Simulation summary

## hexagonal lanthanum sesquioxide (#164), Sb(La)
DD-RSH-CAM results
remark: a further charge may be stable
most positive thermodynamically stable charge state: 2 e
minimum stable charge q_min: 0.00 e